trigonal ZrSnSSe<sub>3</sub> (P3m1, trigonal)
functional: HSE
calculated E<sub>g</sub> (direct): 1.542 eV

trigonal ZrS<sub>2</sub> (zirconium(IV) sulfide) (P-3m1, trigonal), -2.25% biaxial strain parallel to (0001)
functional: PBE+D3(BJ)
lowest zone-center optical phonon frequency (negative if imaginary): 157.8 1/cm
average electronic part of the relative permittivity: 11.23
experimental value: unstrained ZrS2 (CdI2 type, P-3m1): electronic permittivity 9.23 (in the basal plane, 298 K, infrared reflectance)